* aluminum triiodide (AlI3), sheet, +1% equibiaxial in-plane strain: r2SCAN energy relative to the unstrained cell 1.261 meV/atom, mean in-plane stress, positive in tension 0.385 N/m
* K2TaNbO6 (Fm-3m): HSE06@PBE computed band gap 3.62 eV [measured: KTa0.5Nb0.5O3 (alloy): band gap 3.6 eV]
* Fe5Co2MnNi2 (P4/mmm), uniaxially strained by -2% along [100]: MEAM (force field) energy relative to the unstrained cell 0.824 meV/atom, uniaxial stress, positive in tension -1.165 GPa
* HfWO4 (P4/mmm): PET-MAD-S 1.6 (machine-learned potential) (remark: without LO-TO splitting) top optical phonon 683 cm⁻¹